Calculated properties

Pt4GeSi3 in R3m by DFT (PBE) => ΔHf -0.46 eV per atom
Pd3Pt2Fe2 in I4/mmm by MACE-MPA-0 (machine-learned potential) => ΔHf -0.10 eV per atom
Al4PAs2Sb in Cm by PET-OMAD-S (machine-learned potential) => ΔHf -0.36 eV per atom
SbO2 in I4_1/amd by SCAN (remark: doubtful: it includes the strain energy of another functional's geometry) => ΔHf -1.24 eV per atom; vs experiment: Sb2O4 (phase not stated): formation enthalpy = -213 kcal/mol (298 K)
Ti2NbHfO8 in Cmmm by DFT (PBEsol) => ΔHf -3.06 eV per atom
MgSnO2 in Cm by PBE+D3(BJ) => ΔHf -1.91 eV per atom
Hf3CN2 in C2/m, C2/m order with 50% unlike pairs by DFT-LDA => ΔHf -2.02 eV per atom
CuScS2 in P3m1 by DFT (PBE) => ΔHf -1.29 eV per atom
SnMgSe2 in Pmn2_1 by DFT (PBEsol) (remark: doubtful: the cell's symmetry or starting geometry may have kept it from a lower structure) => ΔHf -0.70 eV per atom
Si2SbAsTe5 in P3m1 by rev-vdW-DF2 => ΔHf 0.04 eV per atom
BiCr2SrO6 in R3 by PBE+U => ΔHf -2.29 eV per atom
SiO2 in P6_322 by SevenNet-0 (machine-learned potential) => ΔHf -2.84 eV per atom; vs experiment: SiO2 (c II, P3121): formation enthalpy = -910.7 kJ/mol (298.15 K, crystalline form stable below 848 K)
Al4PbMgO8 in F-43m by r2SCAN meta-GGA => ΔHf -2.83 eV per atom
NiCo2Pt3 in Cmmm by DFT (PBEsol) => ΔHf -0.09 eV per atom
Hf2AlCsS5O in Amm2 by SevenNet-l3i5 (machine-learned potential) => ΔHf -1.53 eV per atom
cubic double perovskite NbLuPb2O6 by MACE-MPA-0 (machine-learned potential) => ΔHf -2.40 eV per atom